Simulation summary

Bi4SeS5 (space group Pm), sheet, 1 layer
functional: PET-OMAD-S+D3(BJ) (machine-learned potential)
formation energy: -0.39 eV/atom

orthorhombic HfSiO4 (space group Cmmm, #65)
functional: SevenNet-0 (machine-learned potential)
formation energy: -2.96 eV/atom
measured: HfSiO4 (hafnon (zircon structure), I41/amd): formation enthalpy = -2050.6 kJ/mol (298 K, drop solution calorimetry)